DFT results

Calculations on In3V on a-SiO2 with r2SCAN (remark: a learned potential made the glass) yield a WF_eff of 4.11 eV, a work function of the metal surface exposed by separating the interface of 4.13 eV and a work of adhesion Wad for rigid separation of 0.066 J m⁻².

Calculations on the trigonal SnS2(0001)/rhombohedral Sr3P2O8(0001) interface with r²SCAN+rVV10 yield a work of separation of 0.305 J m⁻², a d_min (film–substrate) of 3.19 Å and an interfacial dipole of 0.641 eV.

Calculations on the tetragonal Mn2Au(110)/monoclinic In2Si2O7(010) interface with r²SCAN+rVV10 yield a d_min (film–substrate) of 2.01 Å and an interfacial dipole of 0.429 eV.

With r²SCAN+rVV10, we obtain for the tetragonal In(001)/cubic AlP(110) interface a d_min (film–substrate) of 2.62 Å and an interfacial dipole of -0.851 eV.